RbO2 (rubidium superoxide), (100)-oriented film, roughly 10 angstroms thick / PBEsol+D3(BJ) / electronic density of states near the Fermi level (within about 0.2 eV) 1.961 states/eV per atom